1. Na₃LiNb₄O₁₂ [R3, no. 146]: PBE (remark: doubtful) hole eff. mass (directional harmonic avg.) 3.543 m0
2. ScNbN₂Br₂ [Pmm2, no. 25], two-dimensional structure, 1 layer thick: LDA hole eff. mass (directional harmonic avg.) 0.236 m0
3. Sn2BiSb3Te8 [Pm]: GLLB-SC hole eff. mass (directional harmonic avg.) 0.071 m0
4. BiSbSe₂Te [C2/m, no. 12]: PBE+D3(BJ) (remark: doubtful: the gap is so narrow that the bands may be inverted) hole eff. mass (directional harmonic avg.) 0.111 m0
5. ScAl5N6 [P31m]: mBJ (remark: doubtful) hole eff. mass (directional harmonic avg.) 1.605 m0
6. LaY7O8H8 [P4mm]: vdW-DF-cx hole eff. mass (directional harmonic avg.) 0.626 m0
7. Ga4TeSe3 [P2/m]: PBE+D3(BJ) hole eff. mass (directional harmonic avg.) 0.183 m0
8. monoclinic InSe, two-dimensional structure, 2 ML: PBE+D3(BJ) (remark: doubtful) hole eff. mass (directional harmonic avg.) 4.783 m0
9. Na₅InSe₄ [P2₁/m, no. 11]: PBE hole eff. mass (directional harmonic avg.) 0.491 m0
10. GeH [P3̄m1, no. 164], two-dimensional structure, 1 layer thick: r²SCAN+rVV10 hole eff. mass (directional harmonic avg.) 0.112 m0
11. In₄Se₃S [C2/m, no. 12], two-dimensional structure, 2 ML: PBE+D3(BJ) hole eff. mass (directional harmonic avg.) 2.721 m0
12. chalcopyrite-type ZnGeP₂: r²SCAN+D3(BJ) hole eff. mass (directional harmonic avg.) 0.212 m0; vs expt.: hole mass = 0.5 m_e (260 to 430 K, transport)
13. AuAsP₂Se₇ [C2, no. 5]: GLLB-SC (remark: doubtful) hole eff. mass (directional harmonic avg.) 0.708 m0
14. MgPbO₂ [P4mm, no. 99]: r²SCAN+rVV10 hole eff. mass (directional harmonic avg.) 1.225 m0
15. K3RbNi2O4 [Amm2]: r2SCAN (remark: doubtful) hole eff. mass (directional harmonic avg.) 1.881 m0
16. NaBO₂ [P2₁/c, no. 14]: PBEsol hole eff. mass (directional harmonic avg.) 2.886 m0